Calculated properties

We ran optB86b-vdW on r2SCAN geometries on gallium hopping between interstitial positions in ZrB2 (zirconium boride) [P6/mmm, No. 191] (remark: not checked against measurements; may not be converged with the cell's size; a lower path may be missing) and found that its formation energy of the highest transition state for Ga migration, referenced to bulk Ga is 12.31 eV.
We ran transition-state theory on HSE06-D3(BJ)//r2SCAN+rVV10 on the reaction PHC(CH3)3* → PH* + H* + CH2C(CH3)2(g) (β-hydride elimination; the group's β H atom goes to a surface As atom that is three or more bonds from its site) at two bonded surface atoms (Ga-PHC(CH3)3 and As-H) on otherwise adsorbate-free GaAs(110) surface (lateral cell area of 1.35 nm²) (remark: not checked against measurements; a higher saddle may lie on the way) and found that its log₁₀ of the first-order rate constant for barrier crossing at 400 °C, in s⁻¹ is -5.3, its log₁₀ of the first-order rate constant for barrier crossing at 550 °C, in s⁻¹ is -1.8 and its log₁₀ of the first-order rate constant for barrier crossing at 700 °C, in s⁻¹ is 0.6.
We ran HSE06 on r2SCAN+rVV10 geometries on a 6-layer stack of BN in Ab Bc Ca Bc Ca Bc stacking (atomic planes listed from the bottom, A/B/C for anions and a/b/c for cations) (remark: not checked against measurements) and found that its mean on-site electrostatic potential of layer 2 with respect to that of layer 1 (layers labeled from the bottom) is 134.7 mV, its mean on-site electrostatic potential of layer 3 with respect to that of layer 2 (layers labeled from the bottom) is 115.5 mV, its mean on-site electrostatic potential of layer 4 with respect to that of layer 3 (layers labeled from the bottom) is -111.5 mV, its mean on-site electrostatic potential of layer 5 with respect to that of layer 4 (layers labeled from the bottom) is 109.2 mV and its mean on-site electrostatic potential of layer 6 with respect to that of layer 5 (layers labeled from the bottom) is -130.3 mV.
We ran binary-encounter-Bethe (BEB) theory on G0W0 levels//ωB97X-D3(BJ) on gaseous InMe(OH) (name: hydroxo(methyl)indium) (remark: not checked against measurements) and found that its total ionization cross section at an incident electron energy of 8 eV is 0.0390 Å², its total ionization cross section at an incident electron energy of 10 eV is 0.306 Å², its total ionization cross section at an incident electron energy of 12 eV is 0.818 Å², its total ionization cross section at an incident electron energy of 15 eV is 1.91 Å², its total ionization cross section at an incident electron energy of 20 eV is 3.99 Å² and its total ionization cross section at an incident electron energy of 30 eV is 6.83 Å².
When the reaction Ir(MeCp)(chd)* → Ir(chd)* + (MeCp)* on Ir(111) precovered with 5.6 CO per nm² (1.61 nm² cell, chd: 1,3-cyclohexadiene) is calculated with harmonic transition-state theory on optB88-vdW//rev-vdW-DF2 (remark: the same calculation in rev-vdW-DF2 missed its lab check on clean surfaces' barriers; any barrier to entering the layer is left out; DFT didn't follow the whole path), the log10 of the reactive sticking coefficient at 300 °C, neglecting site blocking by the layer is -1.8.
We ran PBE0-D3(BJ) on r2SCAN+rVV10 geometries on the reaction Al-O + NH3 → Al-NH2 + H-O of one molecule with one Al-O bond in a-LaAlO3 (one site chosen for a low-lying TS, bond length 1.78 Å, attacked Al neighbors: 4 O, leaving O neighbors: 2 Al + 2 La, angles to the bond: 99°, 109°, 136°) (remark: a learned potential made the glass) and found that its theoretical band gap at Γ of the host cell before the molecule is added is 6.00 eV, its theoretical cell bandgap at the Γ point with the molecule adjacent, prior to reaction is 6.12 eV, its theoretical Eg (Γ point, TS) is 6.15 eV and its theoretical zone-center band gap of the reacted supercell is 5.96 eV.
We ran PBEsol on the band of the Si-H stretch of SiH bonded to three Si (4 modes per cell) at the reacting site after the step SiCl4(g) → SiCl3* + Cl* (at two bonded surface atoms (bare Si and bare Si)) on otherwise H-covered Si(110) (1.3 nm² cell) (remark: not checked against measurements; the product may have lower forms) and found that its IR band intensity per simulation cell (electric field along the surface normal) is 9.2 km/mol.
We ran transition-state theory on PBEsol on a single Pd adatom on the Ru(10-10) surface (remark: the same calculation in r2SCAN+rVV10 missed its lab check on barriers) and found that its rate constant k_hop(25 °C) per path, easiest direction is 1.2e+07 s⁻¹, its rate constant k_hop(100 °C) per path, easiest direction is 1.6e+08 s⁻¹, its rate constant k_hop(250 °C) per path, easiest direction is 3.2e+09 s⁻¹ and its rate constant k_hop(400 °C) per path, easiest direction is 1.7e+10 s⁻¹.
We ran r2SCAN on chromium substituting for zirconium (CrZr) in ZrN (zirconium(III) nitride) [Fm-3m, No. 225] (remark: not checked against measurements) and found that its heat of solution of chromium (references: bulk Cr and bulk Zr) is 3.00 eV.
When a vacancy of In next to interstitial H in zinc-blende InP [F-43m] (charge -1, spin 1/2, about Cs symmetry, nucleus: In with 4 P at 2.54 to 2.57 Å, 2.56 Å from the atom with the most spin, mean of 2 alike) is calculated with HSE06, the integrated spin magnetization in the atom's Voronoi volume is 0.004 electrons, the integrated s spin density inside the atomic PAW sphere is -0.004 electrons, the l = 1 component of the spin population in the atom's PAW sphere is -0.004 electrons and the d contribution to the site's PAW-sphere spin magnetisation is 0.010 electrons.
We ran HSE06 ΔSCF on an O atom (bonded to 3 Si at 1.77 to 1.82 Å; 4.4 Å from the defect's centre; at the Si/SiO2 interface at the channel's lower face) at an O vacancy (charge +2; 2.3 Å into the amorphous SiO2 from the SiO2/Hf0.5Zr0.5O2 interface nearest the channel's lower face) in a stack of Hf0.5Zr0.5O2/SiO2 on Si(001) (remark: atoms' shifts narrowly missed their lab check; one small model of the interface; includes a wider rearrangement of the stack; atoms move off their sites) and found that its O 1s binding energy shift with respect to the same atom without the defect is 2.16 eV.
When an O atom (neighbours Ga at 1.81 Å (which has 4 O), Ga at 1.84 Å (4 O), Ga at 2.16 Å (5 O)) in amorphous Ga2O3 (defect-free, quenched sample 7, 1 eV broadening, energy scale calibrated to ZnO's measured peak) is calculated with r2SCAN with a full core hole (remark: such values missed their lab check; a learned potential made the glass), the leading-edge position of the O K-edge XAS at σ_abs = 0.25 Mb is 532.21 eV, the O K-edge XAS centroid (528–548 eV) is 538.99 eV, the energy of the 1st of 3 peaks in the oxygen K-edge X-ray absorption spectrum is 533.8 eV, the energy of the 2nd of 3 peaks in the O K-edge XANES is 539.9 eV and the O K-edge XANES peak position (peak 3 of 3) is 545.7 eV.
When the reaction O(surface) + F2(g) → 2 F(surface) + 1/2 O2(g) on F-modified m-HfO2(001) with 7.6 nm⁻² bridge-bonded F, after 2:1 F-for-O substitution of 3.8 O nm⁻² (A = 1.05 nm² per surface cell) is calculated with r2SCAN+rVV10 (remark: not checked against measurements; the starting surface has a lower form), the average reaction energy from zero to this coverage is -5.00 eV.
We ran TASK on interstitial O near the interface of Al2O3 on 4H-SiC(0001) (5.2 Å into the amorphous Al2O3 from interface 2, the C face, (000-1), of 4H-SiC against Al2O3, bonded to 2 Al at charge 0, bonded to 3 Al at charge -2) (remark: one site in one model; one charge is only metastable; the defect moves or rebonds away from this site; its depth differs with its charge; the same calculation in HSE06 missed its lab check) and found that its trap energy ET − EV for the 0/-2 transition, with EV of 4H-SiC is -0.48 eV.
When the gas-phase dissociative ionization e⁻ + Y(NH2)(NEtMe)2 → Y(NEtMe)2⁺ (rearranged) + NH2 + 2 e⁻ is calculated with B2GP-PLYP-D3(BJ)//ωB97X-D3(BJ) (remark: not checked against measurements), the 0 K thermochemical limit for the reaction is 8.96 eV.
We ran LDA on HfSSe on SnS2 with the S plane at the interface (S-Hf-Se upward), AbC AbC stacking (stacking sequence read from the bottom up, capital letters denote anions, lattice-matched by strain) (remark: not checked against measurements) and found that its valence band maximum with respect to the top-surface vacuum level is -5.840 eV and its vacuum-aligned CBM (top-side vacuum reference) is -5.513 eV.
When gaseous SiH3(OAc) (name: (acetato)silane) is calculated with binary-encounter-Bethe (BEB) theory on Hartree-Fock orbitals with an ωB97M-V threshold (remark: this method missed its lab check), the total electron-impact ionization cross section at the peak is 10.5 Å².
We ran PBEsol on r2SCAN geometries on a primary knock-on sulfur atom in MoS2 (moly disulfide) (2H stacking, PKA with 3 bonded Mo, 150-atom cell, 0 K, lattice from r2SCAN+rVV10, launched along [-0.11 -0.89 1 -0.55] (104° from a bonded neighbour), path 1.1 Å from the S atom 4.7 Å in front, one trajectory with 14.3 eV recoil energy) (remark: not checked against measurements) and found that its trajectory's peak potential energy above that of the defect-free crystal is 10.47 eV.
When an extra Zn atom in amorphous Ru70Ta30 (relaxed from the largest voids, mean over sites) is calculated with RPBE on r2SCAN geometries (remark: not checked against measurements; a learned potential made the glass), the solution energy referenced to bulk Zn is 0.18 eV.
We ran r2SCAN with HSE06 band edges on a platinum interstitial (Pt_i) in beta-moly disilicide (chemical potentials referenced to the elemental phases) (remark: an unsure finite-size correction; a lower state may be missing; not checked against measurements) and found that its formation energy with the Fermi level at midgap is 3.96 eV and its equilibrium charge state for a mid-gap Fermi level is 0.00 e.
When an In atom (bonded to 6 O at 2.07 to 2.52 Å) in amorphous In2O3 (quenched, defect-free, sample ID 6) is calculated with r2SCAN (remark: such values missed their lab check, which had only other elements; a learned potential made the glass), the quadrupole coupling constant C_Q of ¹¹⁵In is 158 MHz and the asymmetry parameter η of the electric field gradient tensor is 0.20.
We ran r2SCAN+rVV10 on a free-standing (-111) film of 6 cation layers cut from monoclinic (P21/c) ZrO2 (bare, doped with 2 Sc for Zr and 1 O vacancy per 44 Å² cell, dopants in the middle layers) (remark: not checked against measurements; the k-mesh can miss a band edge) and found that its ionization energy of the surface with the higher vacuum level is 6.85 eV, its ionization energy of the surface with the lower vacuum level is 6.73 eV, its electron affinity (E_vac − EC), higher-E_vac face is 3.18 eV, its electron affinity of the surface with the lower vacuum level is 3.06 eV and its theoretical band gap (counting any surface states) is 3.7 eV.
We ran r2SCAN on an O atom (bonded to 2 In and 2 Zn; 3.61 Å from the defect) at interstitial H (charge +1; as a hydroxyl; nearest metals In at 2.6 Å, Zn at 2.6 Å, In at 2.6 Å, In at 2.7 Å and In at 3.2 Å) in amorphous indium-zinc oxide (1:1 In:Zn) (remark: not checked against measurements; a learned potential made the glass; without the cell's charged background, about 0.2 eV higher per unit of positive charge; with the core hole its sign may differ) and found that its initial-state O 1s core-level binding energy shift relative to the O average in the defect-free film is -0.14 eV and its initial-state oxygen 1s core-electron binding energy minus that of the same atom without the defect is 0.41 eV.
We ran r2SCAN + transition-state theory with a kT/h prefactor on a Si dangling bond (backed by three O) near the interface of SiO2 on Si(001) (model 3) (3.6 Å into the amorphous SiO2 from interface 2, total charge 0, reaction: Si• + H2O → Si-OH + H) (remark: one path at one site in one model; the bonds that change differ from those named; the products have a lower arrangement; not checked against measurements) and found that its log10 of the reverse-reaction rate per second with zero-point vibrational energy correction, 125 °C is 4.1 and its log10 of the reverse-reaction rate per second with zero-point vibrational energy correction, 400 °C is 7.9.
When C on O's site next to a vacancy of O in α-Al2O3 [R-3c] (net spin 0 μB at charge +2 and 1 μB at charge +1, in a metastable form at charge +1) is calculated with HSE06 (remark: it has rearranged away from the named sites; a lower electronic state was found; such values missed their lab check), the free-to-bound emission linewidth at 0 K (hole capture in charge state +1) is 0.67 eV.
We ran harmonic transition-state theory on r2SCAN+rVV10//rev-vdW-DF2 on the loss of one Cl atom from adsorbed Hf(NH3)Cl4 to the Hf/N-terminated HfN(100) surface, leaving Hf(NH3)Cl3* and Cl* (remark: the same calculation in rev-vdW-DF2 missed its lab check on barriers) and found that its log10 of the forward rate constant in s⁻¹ at 200 °C is 2.4, its log10 of the forward rate constant in s⁻¹ at 300 °C is 4.2, its log10 of the forward rate constant in s⁻¹ at 400 °C is 5.4 and its 300 °C reverse rate constant per site at unit coverages, log10(k/s⁻¹) is 9.1.
When a carbon interstitial (C_i) in Zn4SeS3 [P-43m, No. 215] (alloy with ordered site occupancies) is calculated with DD-RSH-CAM (remark: a lower state may be missing; a charge may not be stable; this method missed its lab check), the (-/2-) charge transition level above the VBM is 3.52 eV and the (-/2-) charge transition level below the CBM is 0.18 eV.
When gaseous NMe2Pr (name: N,N-dimethylpropylamine) is calculated with G0W0@ωB97X-D3(BJ)//ωB97X-D3(BJ), the vertical ionization energy from occupied level 1 (counted from the HOMO, degenerate levels as one) is 8.5 eV, the vertical ionization energy from occupied level 2 (counted from the HOMO, degenerate levels as one) is 11.9 eV, the vertical ionization energy from occupied level 3 (counted from the HOMO, degenerate levels as one) is 12.4 eV, the vertical ionization energy from occupied level 4 (counted from the HOMO, degenerate levels as one) is 13.1 eV, the vertical ionization energy from occupied level 5 (counted from the HOMO, degenerate levels as one) is 13.6 eV and the vertical ionization energy from occupied level 6 (counted from the HOMO, degenerate levels as one) is 13.9 eV.
When the oxygen vacancy with added NH near the interface of orthorhombic HfO2(100) on amorphous SiO2 (0.7 Å from interface 1, on the orthorhombic HfO2 side) is calculated with r2SCAN (remark: one site in one model; a lower state of another sort isn't counted; the passivant doesn't stay bonded at the defect; includes a wider rearrangement of the stack; its depth differs with its charge; not checked against measurements), the binding energy (positive if bound) relative to a free NH radical (Fermi level at the VBM of orthorhombic HfO2) is 5.48 eV.
When aniline adsorbed on AlN(10-10), with one F on each top Al and one H on each top N (coverage 1.08 per nm², intact) is calculated with r2SCAN+rVV10, the N-H(surf)···N hydrogen bond length (shortest, H···N) is 2.00 Å and the largest change in C-N bond length on adsorption is 0.022 Å.
When an unsupported 1.09-nm-thick nanosheet with (112) faces, made of NbP (niobium monophosphide) [I41md, No. 109] (thickness: 10 atomic layers, termination: asymmetric (Nb on top), adsorbate: N (ordered, top side only), coverage: 3.4 atoms/nm²) is calculated with r2SCAN (remark: not checked against measurements; magnetic here, unlike the bulk, perhaps spuriously), the energy of adsorption per nitrogen atom from 1/2 N2, negative when bound, neglecting zero-point vibrations is -0.94 eV.
We ran HISS + transition-state theory with r2SCAN prefactors on H_i defect in amorphous Sn-Zn oxide, cation ratio Sn:Zn = 1:2 (simulation cell of 154 atoms, sample ID 5) (remark: a learned potential made the glass; the activation energy is too high, to judge by measurements on In-Ga-Zn oxides) and found that its Arrhenius Ea of defect diffusivity D, charge +1, 100–400 °C is 1.08 eV and its log₁₀(D₀ / cm² s⁻¹) for charge state +1, 100–400 °C is -1.5.